Simulation summary

Formula & Symmetry & Case & Theory & Remark & Theoretical minimum vertical band gap [eV] \\
\hline
SnSi$_{3}$ & P$\bar{4}$m2, no. 115 & at 1 GPa & GGA-PBEsol & doubtful: the gap is so narrow that the bands may be crossed or inverted & 0.387 \\
BeH$_{2}$ & I$\bar{4}$2d, no. 122 & -2.4% uniaxial strain along [100] & RS-DDH & - & 8.160 \\